Computed values

Q: What does hybrid DFT (HSE06) give for NH4Cu2F5·NH3 [Cc]?
A: The computed minimum vertical gap between the valence and conduction bands is 4.45 eV.